HSE06 gives a substitutional Al impurity next to Ni at an interstitial site in diamond cubic silicon (charge 0, spin 1/2, about Cs symmetry, nucleus: Si with 4 Si at 2.34 to 2.36 Å, 4.51 Å from the atom with the most spin, mean of 2 alike) a local spin population from Voronoi analysis of 0.019 electrons, a spin-up minus spin-down s occupation in the atom's PAW sphere of 0.002 electrons and a p contribution to the site's PAW-sphere spin magnetisation of 0.009 electrons.